First-principles data

gallium phosphide in F4̄3m, #216, antiphase boundary on (110), after sliding sideways from the ideal structure, under 3% compressive strain along the plane's normal, counting the work against that constant stress; HSE06 on r2SCAN geometries (remark: not checked against measurements); planar fault energy: 600 mJ/m²
beryllium-doped HfO₂ in the polar Pca2_1 phase, Be on 6.25% of cation sites with compensating V_O on 3.12% of O sites, stress-free, one quasi-random Hf30Be2O62 cell, uniform polarization reversal through the tetragonal structure; GGA-PBEsol (remark: the same calculation in r2SCAN+rVV10 missed its lab check; the tetragonal structure is distorted; real films switch at far lower fields); intrinsic coercive field from the maximum slope of the switching path, forward: 35.2 MV/cm; intrinsic coercive field for backward switching, from the steepest slope of the energy path: 14.1 MV/cm
an isolated pair of neutral Si and Ca atoms, lowest electronic state found, head-on collision, by centre-of-mass energy; scalar-relativistic Hartree-Fock (remark: not checked against measurements); distance of closest approach at 1000 eV: 0.4337 Å; distance of closest approach at 3000 eV: 0.2734 Å
Si(001)-(2×1) slab with the remaining surface sites passivated by hydrogen, band of the symmetric Si-H stretch of SiH2 bonded to two Si (one mode per cell) at the reacting site after the step Si2H6(g) → Si2H5* + H* (at the two atoms of one dimer (bare Si and bare Si)), 2.4 nm² cell; rev-vdW-DF2 (remark: the product may have lower forms); average length of the bonds undergoing the stretching vibration: 1.503 Å
Ta_6 cluster on the clean α-Al₂O₃(0001) surface, lowest form found, unreacted with the surface; HSE06+D3(BJ)//r2SCAN+rVV10 (remark: the same calculation in r2SCAN+rVV10 missed its lab check; the program warned about an electronic state; the flat form isn't level); binding energy per atom relative to isolated adatoms (positive = bound): 2.26 eV; binding energy per atom relative to free atoms (positive = bound): 5.93 eV; E_4 + E_2 − EN (adsorbed clusters, N the total number of atoms): 4.30 eV
bare W(110), H2O adsorbed on a full inhibitor layer of butanethiol (bound by BuSH → C4H9* + S* + ½ H2; 2.7 per nm²), 1.48 nm² cell; transition-state theory on optB88-vdW//r2SCAN+rVV10 (remark: r2SCAN+rVV10 missed its lab check on layers' densities and losses; includes a rearrangement of the surface); Arrhenius activation energy of molecular desorption at 250 °C: 0.42 eV; log10[k_des,mol (s⁻¹)] at 150 °C: 10.8; log10[k_des,mol (s⁻¹)] at 250 °C: 11.8; log10[k_des,mol (s⁻¹)] at 350 °C: 12.4; log10[k_des,mol (s⁻¹)] at 450 °C: 12.9
pair of neutral Si and Bi atoms in vacuum, lowest electronic state found, relative to the separate atoms; scalar-relativistic Hartree-Fock (remark: not checked against measurements); two-body interaction energy at 0.6 Å separation: 988.2 eV; two-body interaction energy at 0.7 Å separation: 601.8 eV; two-body interaction energy at 0.8 Å separation: 371.3 eV; two-body interaction energy at 0.9 Å separation: 231.9 eV
CH₂NH on Si-terminated MnP-type RhSi(011), axes b < a < c; detailed balance with unit sticking on r2SCAN+rVV10//rev-vdW-DF2 (remark: the same calculation in rev-vdW-DF2 missed its lab check on binding energies); log10(k_des/s⁻¹) at 200 °C: 0.8; log10(k_des/s⁻¹) at 300 °C: 3.7; log10(k_des/s⁻¹) at 400 °C: 5.8